DFT results

[rSCAN] K2Te in Fm-3m, (111) surface, 19.0 Å film: calculated bandgap = 2.43 eV
[r2SCAN] double perovskite Ba2ZnMoO6, neutral zinc vacancy (VZn), periodic cell with 40 atoms: average outward displacement of the defect's nearest neighbors = 0.058 Å, maximum atomic displacement in the host lattice = 0.061 Å